First-principles data

Calculations on YCu₂InO₄ (space group P3̄m1) with r²SCAN yield a magnetic moment of 0.00 μB/atom.

Calculations on SrGa₄O₇ (space group P6₃/m) with r²SCAN yield a shear modulus G of 68 GPa and a Young's modulus of 177 GPa.

Calculations on Ba₄Zn₅As₄O₃ (space group C222₁) with r2SCAN+rVV10 yield a shear modulus G of 36 GPa and a Young's modulus of 90 GPa.

Calculations on MgNi₅P₂ (space group Immm) with r²SCAN yield a volume per atom of 12.1 Å³ per atom.

With r²SCAN, we obtain for Ti₇B₄O₃ (space group Immm) a volume per atom of 10.1 Å³ per atom.

With r²SCAN, we obtain for Li₂Ir (space group P6₃/mmc) a volume per atom of 14.5 Å³ per atom.

With r²SCAN, we obtain for the CaPbBi₂Te₅(0001) surface (space group P3m1) a γ_surf of 0.12 J/m^2.

Calculations on BaLa₅ZnS₅ (space group P4/nmm) with r²SCAN yield an E_surf for the lowest-energy termination of the most easily formed face of 0.36 J/m^2.